First-principles data

LDA gives monoclinic NaLaZr₂O₆ in #8 a d_min(Zr–any atom) of 2.008 angstrom.
PBEsol predicts that monoclinic zirconium dioxide in #14 has a d_min(Zr–any atom) of 2.050 angstrom.
r2SCAN predicts that monoclinic ordered Hf₀.₅Zr₀.₅O₂ in #14 has a d_min(Zr–any atom) of 2.099 angstrom.
PBEsol predicts that ZrSe2 in P21/c has a d_min(Zr–any atom) of 2.605 angstrom.